Simulation summary

Compound & Symmetry & Case & Functional & Remark & Result & measured \\
\hline
ferroelectric LiTaO3 & R3c & - & r2SCAN & - & unit-cell edge length a 5.137 Å; lattice constant c 13.80 Å & a = 5.154, c = 13.784 Å (298 K, melt Ta/Li ratio 1.000) \\
Mn2YSi2 & I4/mmm, No. 139 & (100) surface, film thickness 7.7 Å & vdW-DF-C09 & doubtful: it includes the strain energy of another functional's geometry & E$_{surf}$ 2.55 J/m2 & - \\
Ga$_{3}$N$_{2}$As & P3m1 & - & r2SCAN & - & electronic DOS in a window of about ±0.4 eV centered on the Fermi energy 0.082 states/eV per atom & - \\
In4GaAl3N8 & Cm & neutral Al vacancy (site 2 of 3), 32-atom cell & SCAN+rVV10 & doubtful: the cell, or its vacuum, may be too small for this result & M$_{tot}$ per cell 0.999 μB; maximum site-projected spin moment 0.574 μB & - \\